Simulation summary

According to r2SCAN, monoclinic Se$_{3}$Te$_{5}$W$_{4}$ (Pm) has a DOS near E$_{F}$ (about ±0.4 eV) of 0.216 states/eV per atom. According to PBEsol, beta-GeTe has a lattice parameter along the a axis of 5.902 Å, a calculated density of 6.469 g/cm³ and a mean NN distance of 2.951 Å. Measurements on GeTe (Fm-3m) find a = 5.986 Å (NaCl type) and a density of 6.14 g/cm³ (halite).